Computed values

Within DFT (PBEsol), TiVRh (P2/c) is found to have a calculated band gap of 0.00 eV.
monoclinic Sr5N2Se2 (C2/m) ((001) plane strained biaxially by +3%) was studied in HSE06 hybrid DFT, where its calculated band gap equals 1.51 eV.
In the lab, unstrained Nb3Au (A15, Pm-3n) shows a band gap of 0 eV (a metal, no gap). Within PBEsol+DMFT, cubic Nb3Au (Pm-3n) (+0.75% [001] uniaxial strain) is found to have a calculated band gap of 0.00 eV.
monoclinic K2Se5 (C2/m) (pressure: 2 GPa) was studied in PBE0, where its calculated band gap equals 2.07 eV.
D03 Fe3Ge ((110) plane strained biaxially by +2%) was studied in PBEsol+DMFT, where its calculated band gap equals 0.00 eV.
monoclinic C2H4N2Te2 (P21/c) (cell parameters taken from C2H4N2Se2) was studied in CAM-B3LYP, where its calculated band gap equals 4.01 eV.
tetragonal ordered Ga0.2Al0.8As (I-4m2) (-1% [110] uniaxial strain) was studied in vdW-DF, where its calculated band gap equals 1.65 eV.
Within SCAN, triclinic TiAgF6 (P-1) is found to have a calculated band gap of 0.89 eV.